Calculated properties

Calculations on an O atom (neighbours Ga at 1.79 Å (which has 3 O), Ga at 1.92 Å (5 O), Ga at 2.02 Å (5 O); 3.16 Å from the defect) at an O vacancy with one H 2.2 Å away (charge 0; as H on metal; the missing O was bonded to 2 Ga and 1 Zn; the metals nearest to the vacant site are Ga at 1.8 Å, Ga at 2.0 Å, Zn at 2.4 Å, Ga at 3.1 Å and Ga at 3.1 Å) in Ga-Zn-O in the amorphous phase (Ga:Zn at. ratio 5:1) with HSE06 on r2SCAN geometries (remark: a learned potential made the glass; this form is never the stable one in HSE06) yield a site-projected s spin magnetisation (PAW sphere) of 0.004 electrons and a p component of the local spin magnetization in the PAW sphere of 0.080 electrons.
With HSE06 (partly with r2SCAN force constants) + T-matrix, we obtain for Cl_N in AlN (charge-neutral defect, Cl displaced from the lattice site after relaxation) (remark: not checked against measurements; the change in the bonds probably reaches beyond the atoms calculated) a first (lowest) phonon-scattering resonance frequency, from phase shifts, whether sharp or broad of 3.1 THz.
Calculations on the P vacancy-F complex in the near-interface region of coherent In0.5Ga0.5As on (001) InP (2.3 Å from interface 1 on the InP side) with r2SCAN meta-GGA (remark: one site in one model; includes a wider rearrangement of the stack; not checked against measurements) yield a binding energy (positive if bound) relative to interstitial F 6.4 Å into the InP (Fermi level at mid-gap of In0.5Ga0.5As) of 1.54 eV and a binding energy (positive if bound) relative to interstitial F 6.4 Å into the InP (Fermi level at the CBM of In0.5Ga0.5As) of 1.54 eV.
Calculations on vacancy-mediated migration of Sc in Al3Ti (space group I4/mmm) (substituting for Al, as a complex with a vacant Al site) with PBEsol on r2SCAN geometries (remark: not checked against measurements; an upper bound; activation energies built on it missed their lab check) yield an E_m in the (001) plane of 1.72 eV, an upper bound on the migration barrier for three-dimensional diffusion of 2.33 eV and a highest saddle-point energy for solute jumps, relative to the most stable solute–vacancy pair of 0.82 eV.
With r2SCAN on r2SCAN+rVV10 geometries, we obtain for a C atom (bonded to 3 F and C) of intact adsorbed CF3COOH on bare Ge(100) p(2×2) surface with tilted dimers (at a coverage of 0.78/nm²) (remark: less sure, as electrons probably drifted into a level that the hole pulls down) a Bader charge on core-ionised C, counting the hole's positive charge of 0.86 e and a Bader electron gain ΔN of the adsorbate in response to core ionization (overestimates the transferred charge) of 0.35.
With PBEsol on r2SCAN geometries, we obtain for Nb_Os in Os (space group P6_3/mmc) (remark: not checked against measurements) a heat of solution of Nb from bulk niobium of -0.49 eV.
With GGA-PBEsol, we obtain for randomly distributed substitutional Pt on Ni sites in AlNi (space group Pm-3m) (defect-to-lattice-site ratio 25.0:100, corresponding to 50% of the nickel positions) a typical nearest-neighbour Ni–Ni separation of 2.92 Å, a typical separation of Ni from its nearest Pt neighbour of 2.90 Å, a typical separation of Ni from its nearest Al neighbour of 2.49 Å, a typical nearest-neighbour Pt–Pt separation of 2.95 Å, a typical separation of Pt from its nearest Al neighbour of 2.56 Å and a typical nearest-neighbour Al–Al separation of 2.83 Å.
Calculations on a gain peak (mostly the O-H stretch of weakly hydrogen-bonded OH bonded to Si; the 3rd highest in wavenumber of 3 such) in the infrared difference spectrum (after less before, reacting groups only, field normal to the surface, 20 cm-1 line width) of the step Hf-O-H* + TiCl4 → Hf-O-TiCl3* + HCl (earlier: HfCl4 binds at O-H and loses Cl as HCl, then H2O replaces the grafted group's Cl with OH, releasing HCl (three times)) on α-cristobalite SiO2(101) slab bearing 4.9 single silanols (≡Si-OH) per square nanometer of surface (simulation cell of 1.6 nm²) with r2SCAN+rVV10 (remark: such values missed their lab check in r2SCAN+rVV10; the product may have lower forms) yield a harmonic frequency of 3614 cm⁻¹.
With RPBE ΔSCF on r2SCAN+rVV10 geometries, we obtain for a C atom (bonded to 3 H and C; C-C 1.49 Å) of intact adsorbed acetylacetone (enol) on bare Pt(111) (coverage 0.94 per nm²) (remark: its lab check passed, but had no case like this) a C 1s BE (vs. E_F, one-point calibration to experiment) of 284.54 eV.
With TASK on r2SCAN+rVV10 geometries, we obtain for P-3m1 HfS2 doped with 6.2×10^20 cm^-3 V on Hf sites (4.17% substitution) (bulk layered material, ordered neutral dopants, lattice constants fixed at pristine r2SCAN+rVV10 values, SOC neglected) (remark: not checked against measurements) a valence-band shift ΔE_v relative to the undoped crystal, aligned at the host cores of 0.023 eV, a VBM spectral weight of 99 %, a V-projected weight of the valence-band edge of 0.2 %, a minority-minus-majority spin splitting of the valence band maximum (VBM) of -0.016 eV, a change in CBM energy due to doping, with the host atom cores as reference of 0.002 eV and a Bloch spectral weight of the CB edge of 78 %.
Calculations on interstitial H near the interface of SiO2 on Si0.75Ge0.25(110) strained to Si (0.3 Å into the Si0.75Ge0.25 from interface 1, bonded to 2 Si at charge +1, bonded to 1 Si at charge -1) with HSE06 hybrid DFT (remark: one site in one model; this method missed its lab check) yield a Fermi level position above the Si0.75Ge0.25 VBM where the stable charge state changes between +1 and -1 of 0.52 eV, a conduction band minimum of Si0.75Ge0.25 minus the (+1/-1) charge transition level of 0.37 eV, a (+1/-1) charge transition level above the VBM of amorphous SiO2 of 4.33 eV and a (+1/-1) charge transition level below the CBM of amorphous SiO2 of 3.14 eV.
Calculations on Ga_Si in 3C-SiC (space group F-43m) (3C polytype, charge 0, spin 1/2, about C3v symmetry, nucleus: Ga with 4 C at 1.98 to 2.11 Å, part of the defect, 2.11 Å from the atom with the most spin) with DD-PBE0 on HSE06 geometries (remark: the isotropic part lacks core polarization) yield a ⁶⁹Ga isotropic hyperfine coupling of -116 MHz and a Ga-69 dipolar hyperfine constant A_dip (A∥ = A_iso + 2A_dip) of 25.9 MHz.